Calculated properties

Q: What does r2SCAN give for the Σ3 (77-5)/(-1 -1 11)[1-10] asymmetric tilt grain boundary in fcc Rh (remark: this method missed its lab check)?
A: The GBE is 1.245 J m⁻² and the interface excess volume per area is 0.21 Å.

Task: estimate the PBEsol result for the Σ31 (651)[-111] symmetric tilt grain boundary in CsCl-type IrAl (remark: not checked against measurements).
Answer: grain boundary formation energy 1.255 J m⁻²

Q: What does r2SCAN give for the asymmetric 40.5° grain boundary (5 -14 3)/(-5 -13 6) (Σ23) in bcc Nb (remark: not checked against measurements; may depend on the cell's size)?
A: The GBE is 1.16 J m⁻².

Q: What does PBEsol give for the Σ7 (321)[-111] symmetric tilt grain boundary in rock-salt TaC (remark: not checked against measurements)?
A: The grain boundary formation energy is 2.640 J m⁻².

Task: estimate the RPBE result for the Σ37 (750)[001] symmetric tilt grain boundary in fcc Cu (remark: the same calculation in r2SCAN missed its lab check).
Answer: grain boundary formation energy 0.637 J m⁻²

Q: What does r2SCAN give for the Σ51 (551)[1-10] symmetric tilt grain boundary in CsCl-type RuAl (remark: not checked against measurements)?
A: The GBE is 1.677 J m⁻² and the interface excess volume per area is 0.28 Å.

Q: What does r2SCAN give for the Σ3 (111)[1-10] symmetric tilt grain boundary in fcc Al (remark: this method missed its lab check; sensitive to the k-points)?
A: The grain boundary formation energy is 0.067 J m⁻² and the grain-boundary free volume per unit area is 0.02 Å.

Q: What does r2SCAN give for the Σ67 (337)[1-10] symmetric tilt grain boundary in diamond-cubic Ge (remark: not checked against measurements; a lower structure may exist; may depend on the cell's size)?
A: The grain boundary formation energy is 0.560 J m⁻² and the grain-boundary free volume per unit area is 0.42 Å.

Task: estimate the HSE06 result for the Σ33 (225)[1-10] symmetric tilt grain boundary in diamond-cubic Si (remark: not checked against measurements).
Answer: grain boundary formation energy 0.764 J m⁻²

Task: estimate the RPBE result for the Σ19 (331)[1-10] symmetric tilt grain boundary in fluorite NiSi2 (remark: not checked against measurements).
Answer: grain boundary formation energy 0.537 J m⁻²

Task: estimate the PBEsol result for (10-12)[1-210] symmetric tilt grain boundary in hcp Ti (remark: the same calculation in r2SCAN missed its lab check).
Answer: grain boundary formation energy 0.339 J m⁻²

Task: estimate the RPBE result for the Σ5 (430)/(100)[001] asymmetric tilt grain boundary in bcc Mo (remark: the same calculation in r2SCAN missed its lab check).
Answer: grain boundary formation energy 1.932 J m⁻²